Calculated properties

When a two-dimensional crystal of SnO is calculated with vdW-DF-cx, the electron affinity is 3.08 eV. We ran DFT (PBEsol) on Cu2Ga2S3Se in C2 and found that its hole mass (harmonic mean over directions) is 0.254 m_e. When rhombohedral Li2TaNbO6 in R3, No. 146 is calculated with PBE+U, the theoretical smallest direct gap is 3.554 eV. When orthorhombic Hf2NiCu in Amm2, No. 38 (biaxial ε_∥ = -0.8%, (010) plane) is calculated with DFT (PBEsol) (remark: doubtful), the strain normal to the (010) plane is 0.986 %. We ran GW (G0W0 from PBE) on trigonal AlBN2 in P3m1, No. 156 (under 4 GPa) and found that its theoretical band gap is 5.51 eV. We ran r2SCAN meta-GGA on tetragonal Zr3NbO8 in P4/mmm, No. 123 (under 4.5 GPa) and found that its theoretical band gap is 0.00 eV. When Pt3NiSe4 in R3m is calculated with rev-vdW-DF2, the theoretical band gap is 0.00 eV. When orthorhombic Sn3GeO8 in Pmm2, No. 25 is calculated with DFT (PBE), the formation energy is -1.60 eV per atom.